AgAl3As2Se2 (P-4m2), Mg replacing Al, 2f site at (0.5, 0.5, 0.26) by r2SCAN with HSE06 band edges → acceptor ionization energy (0/1-) 0.14 eV, E_CBM - E(0/1-) 1.92 eV
Ca2CuZn2P3 (P63/mmc), O on P's site, site 4f at 1/3 2/3 0.07 by r2SCAN with HSE06 band edges (remark: further charges may be stable) → E(1+/1-) - E_VBM 0.09 eV, E_CBM - E(1+/1-) 0.80 eV
K4B10O15(OH)4 (C2/c), O vacancy, at (0.02, 0.21, 0.63), Wyckoff 8f by HSE06 (remark: further charges may be stable) → E(2+/0) - E_VBM 3.91 eV, E_CBM - E(2+/0) 3.10 eV
HfOS (P213), Hf vacancy by HSE06 → E(0/3-) - E_VBM 1.74 eV, E_CBM - E(0/3-) 2.27 eV, E(3-/4-) - E_VBM 1.75 eV, E_CBM - E(3-/4-) 2.26 eV
indium gallium aluminum antimonide InGaAlSb3 (Imm2), Si replacing Ga by r2SCAN+rVV10 with HSE06 band edges → E(1+/0) - E_VBM 0.94 eV, donor ionization energy (1+/0) 0.01 eV
Al2O3 (Pna21), Mg on Al's site, site 4a at 0.18 0.66 0.01 by r2SCAN with HSE06 band edges (remark: further charges may be stable) → acceptor ionization energy (0/1-) 1.95 eV, E_CBM - E(0/1-) 5.05 eV; vs experiment: Al2O3 (phase not stated): defect level above the valence band = 0.7 eV (for Mg, acceptor, Al site, hole emission energy, thermal annealing kinetics); Al2O3 (sapphire, R-3c): defect level above the valence band = 0.7 eV (single crystal, for Mg, 220 to 300 K, acceptor, thermal energy to free trapped hole, compensated crystals after UV excitation, thermal recombination kinetics)
BaZnAsF (P4/nmm), As vacancy by HSE06 → E(2+/1+) - E_VBM 0.01 eV, E_CBM - E(2+/1+) 1.00 eV, E(1+/0) - E_VBM 0.99 eV, donor ionization energy (1+/0) 0.01 eV
CaCdSn2Se4 (P2/m), F on Se's site, site 2n at 0.25 0.5 0.24 by r2SCAN+rVV10 with HSE06 band edges → E(1+/0) - E_VBM 0.27 eV, donor ionization energy (1+/0) 0.00 eV